First-principles data

Cs6GaSb3 [P2_1/m, #11], neutral vacancy on the cesium sublattice, in the cesium-rich limit, 2e position at fractional coordinates 0.74, 0.25, 0.22 by r2SCAN+rVV10 => formation enthalpy 1.32 eV
dhcp La [P6_3/mmc, #194], neutral vacancy, under La-rich growth conditions, 2a site at x = 0, y = 0, z = 0 by DFT (r2SCAN) => formation enthalpy 1.53 eV